DFT results

crystal, space group, method, result
Cs2GeI2Cl4, I4/mmm, r²SCAN+rVV10, electron effective mass 0.44 m0
TlCoNbS3, P21/m, r²SCAN, cell volume per atom 20.8 Å^3/atom